DFT results

r²SCAN predicts that Cs$_{3}$RbNa$_{2}$As$_{2}$(11-20) in P3m1 (5.4 Å slab) has an average nearest-neighbour interatomic distance of 3.191 Å, a distance between the top and bottom atomic planes of the slab of 3.731 Å and a shortest interatomic distance d$_{min}$ of 2.762 Å. r²SCAN gives the (110) surface of V3PdCu in I4mm (6.4 Å film) an average nearest-neighbour interatomic distance of 2.489 Å, a distance between the top and bottom atomic planes of the slab of 4.247 Å and a shortest interatomic distance d$_{min}$ of 2.438 Å. r²SCAN gives the (10-10) surface of Ba2PdSn6 in P-3m1 (5.9 Å film) an average nearest-neighbour interatomic distance of 2.934 Å, a distance between the top and bottom atomic planes of the slab of 4.054 Å and a shortest interatomic distance d$_{min}$ of 2.747 Å. HSE06 gives ilmenite-type sodium manganese trichloride(0001) (12.3 Å slab) an average nearest-neighbour interatomic distance of 2.575 Å, a distance between the top and bottom atomic planes of the slab of 9.287 Å and a shortest interatomic distance d$_{min}$ of 2.453 Å. PBEsol predicts that Heusler HoAu$_{2}$In(110) (9.8 Å slab) has an average nearest-neighbour interatomic distance of 2.949 Å, a distance between the top and bottom atomic planes of the slab of 7.497 Å and a shortest interatomic distance d$_{min}$ of 2.928 Å. r²SCAN predicts that the (10-10) surface of Zr3RhCo2Ga3 in P-62m (12.0 Å film) has an average nearest-neighbour interatomic distance of 2.546 Å, a distance between the top and bottom atomic planes of the slab of 10.52 Å and a shortest interatomic distance d$_{min}$ of 2.470 Å. r²SCAN gives Ti$_{3}$Co$_{5}$Al$_{2}$(110) in P4/mmm (8.2 Å slab) (remark: doubtful) an average nearest-neighbour interatomic distance of 2.455 Å, a distance between the top and bottom atomic planes of the slab of 6.385 Å and a shortest interatomic distance d$_{min}$ of 2.358 Å. PBEsol gives a (100) film of CaCu9Cd2 (about 8 Å thick, with Zn for the outermost Cd) an average nearest-neighbour interatomic distance of 2.483 Å, a z$_{max}$ − z$_{min}$ of the atomic positions of 6.939 Å and a d$_{NN}$ between a substituted site and the rest of the film of 2.597 Å. r²SCAN gives Sc$_{4}$CoPd$_{2}$Zn(10-10) in R-3m (5.3 Å slab) an average nearest-neighbour interatomic distance of 2.583 Å, a distance between the top and bottom atomic planes of the slab of 4.304 Å and a shortest interatomic distance d$_{min}$ of 2.365 Å. HSE06 gives NaTl$_{2}$CrCl$_{6}$(10-10) in P-3m1 (11.9 Å slab) an average nearest-neighbour interatomic distance of 2.553 Å, a distance between the top and bottom atomic planes of the slab of 10.01 Å and a shortest interatomic distance d$_{min}$ of 2.334 Å. PBEsol predicts that the (100) surface of YMnFeSi2 in I-4m2 (7.7 Å film) has an average nearest-neighbour interatomic distance of 2.415 Å, a distance between the top and bottom atomic planes of the slab of 6.011 Å and a shortest interatomic distance d$_{min}$ of 2.263 Å. r²SCAN gives the (100) surface of WRuO4 in Cmmm (10.2 Å film) an average nearest-neighbour interatomic distance of 1.922 Å, a distance between the top and bottom atomic planes of the slab of 9.749 Å and a shortest interatomic distance d$_{min}$ of 1.791 Å. r²SCAN predicts that Sc$_{4}$CS$_{3}$(100) in I4/mmm (12.6 Å slab) has an average nearest-neighbour interatomic distance of 2.383 Å, a distance between the top and bottom atomic planes of the slab of 10.57 Å and a shortest interatomic distance d$_{min}$ of 2.179 Å. HSE06 gives Cu$_{2}$AlBSe$_{4}$(100) in I-4 (5.4 Å slab) an average nearest-neighbour interatomic distance of 2.129 Å, a distance between the top and bottom atomic planes of the slab of 6.118 Å and a shortest interatomic distance d$_{min}$ of 1.881 Å. PBEsol gives a (001) film of Mo (about 8 Å thick, with Nb for the outermost Mo) an average nearest-neighbour interatomic distance of 2.519 Å, a z$_{max}$ − z$_{min}$ of the atomic positions of 7.338 Å and a d$_{NN}$ between a substituted site and the rest of the film of 2.417 Å. PBEsol gives a film, in (101) orientation, of ZrRh$_{5}$Al$_{4}$ (thickness ≈ 9 Å, indices referred to the ordered cell, In substituted for the outermost Al) an average nearest-neighbour interatomic distance of 2.529 Å, a z$_{max}$ − z$_{min}$ of the atomic positions of 8.854 Å and a d$_{NN}$ between a substituted site and the rest of the film of 2.686 Å. HSE06+D3 predicts that a 2D form of PtSe$_{2}$Br$_{2}$ in C2/m (1L) has an average nearest-neighbour interatomic distance of 2.429 Å, a z$_{max}$ − z$_{min}$ of the atomic positions of 4.665 Å, a cell parameter a of 3.780 Å and a b-axis lattice constant of 4.624 Å. r²SCAN predicts that RhPd$_{4}$(10-11) in R-3m (7.1 Å slab) has an average nearest-neighbour interatomic distance of 2.654 Å, a distance between the top and bottom atomic planes of the slab of 6.333 Å and a shortest interatomic distance d$_{min}$ of 2.594 Å. r²SCAN gives Pb$_{3}$Sn$_{2}$Se$_{2}$Te$_{3}$(100) in C2/m (12.7 Å slab) an average nearest-neighbour interatomic distance of 2.944 Å, a distance between the top and bottom atomic planes of the slab of 12.20 Å and a shortest interatomic distance d$_{min}$ of 2.829 Å. r²SCAN predicts that Ta$_{8}$Co(110) in I4/mmm (13.5 Å slab) has an average nearest-neighbour interatomic distance of 2.729 Å, a distance between the top and bottom atomic planes of the slab of 11.25 Å and a shortest interatomic distance d$_{min}$ of 2.565 Å. r²SCAN predicts that Nb$_{5}$Mo$_{3}$(110) in P4/mmm (11.3 Å slab) has an average nearest-neighbour interatomic distance of 2.715 Å, a distance between the top and bottom atomic planes of the slab of 9.052 Å and a shortest interatomic distance d$_{min}$ of 2.688 Å. PBEsol gives the (010) surface of Cu2NiO3 in Pmmn (14.0 Å film) (remark: not the ground state) an average nearest-neighbour interatomic distance of 1.943 Å, a distance between the top and bottom atomic planes of the slab of 12.15 Å and a shortest interatomic distance d$_{min}$ of 1.895 Å. PBEsol predicts that a film, in (110) orientation, of AuSn (~15 Å thick, outermost Au replaced by Ni) has an average nearest-neighbour interatomic distance of 2.752 Å, a z$_{max}$ − z$_{min}$ of the atomic positions of 12.28 Å and a d$_{NN}$ between a substituted site and the rest of the film of 2.517 Å. HSE06 gives CaTi$_{2}$WO$_{8}$(110) in C2/m (14.1 Å slab) an average nearest-neighbour interatomic distance of 1.850 Å, a distance between the top and bottom atomic planes of the slab of 12.87 Å and a shortest interatomic distance d$_{min}$ of 1.669 Å. r²SCAN predicts that WRhPtNi(100) in I-4m2 (5.7 Å slab) has an average nearest-neighbour interatomic distance of 2.562 Å, a distance between the top and bottom atomic planes of the slab of 3.943 Å and a shortest interatomic distance d$_{min}$ of 2.535 Å. r²SCAN predicts that the (010) surface of Mg8Au3Bi2 in Cmmm (7.3 Å film) has an average nearest-neighbour interatomic distance of 2.782 Å, a distance between the top and bottom atomic planes of the slab of 7.024 Å and a shortest interatomic distance d$_{min}$ of 2.748 Å. r²SCAN gives ZrGa$_{2}$Al$_{3}$(001) in C2/c (3.9 Å slab) an average nearest-neighbour interatomic distance of 2.638 Å, a distance between the top and bottom atomic planes of the slab of 2.559 Å and a shortest interatomic distance d$_{min}$ of 2.557 Å. PBEsol predicts that a (11-20) film of GaAl3P3As (about 10 Å thick (on the ordered crystal's own axes), with Sb for the outermost As) has an average nearest-neighbour interatomic distance of 2.356 Å, a z$_{max}$ − z$_{min}$ of the atomic positions of 9.011 Å and a d$_{NN}$ between a substituted site and the rest of the film of 2.589 Å. r²SCAN predicts that Ru$_{2}$AlP(100) in Cmcm (6.1 Å slab) has an average nearest-neighbour interatomic distance of 2.326 Å, a distance between the top and bottom atomic planes of the slab of 5.049 Å and a shortest interatomic distance d$_{min}$ of 2.212 Å. r²SCAN predicts that the (100) surface of CaGeO3 perovskite in Pnma (8.0 Å film) has an average nearest-neighbour interatomic distance of 1.928 Å, a distance between the top and bottom atomic planes of the slab of 7.323 Å and a shortest interatomic distance d$_{min}$ of 1.749 Å. rVV10 gives a 2D form of VTeSe$_{4}$ in C2/m (1L) an average nearest-neighbour interatomic distance of 2.605 Å, a z$_{max}$ − z$_{min}$ of the atomic positions of 3.160 Å, a cell parameter a of 3.704 Å and a b-axis lattice constant of 6.806 Å. r²SCAN+D3(BJ) predicts that a 2D form of Ga$_{6}$Te$_{4}$SeS in Cm (1L) has an average nearest-neighbour interatomic distance of 2.482 Å, a z$_{max}$ − z$_{min}$ of the atomic positions of 5.513 Å, a cell parameter a of 3.965 Å and a b-axis lattice constant of 22.71 Å.